DFT results

Crystal	Space group	Theory	Result
LaCuZn	Pmma, #51	r2SCAN meta-GGA	magnitude of e²qQ/h at the Cu site 41.3 MHz; position of the highest-frequency peak in the copper NQR spectrum 20.7 MHz; electric field gradient (EFG) Vzz at zinc nuclei 8.62 ×10²¹ V/m²; EFG asymmetry parameter η at the Zn site 0.06; magnitude of e²qQ/h at the Zn site 25.4 MHz; position of the highest-frequency peak in the zinc NQR spectrum 7.62 MHz
YPd3Pt2	R-3m	r2SCAN meta-GGA	avg. Bader charge (Y) 1.75 e; avg. Bader charge (Pd) -0.37 e; avg. Bader charge (Pt) -0.32 e
Y3CoGa	C2/m	r2SCAN meta-GGA	log-log slope of magnetic moment versus volume 3.19; hydrostatic bulk modulus 52.4 GPa
GaSn5	Cmmm, #65	r2SCAN meta-GGA	CIELAB lightness 94; color coordinate a* -1; b* coordinate in CIELAB colour space -1; C*ab 2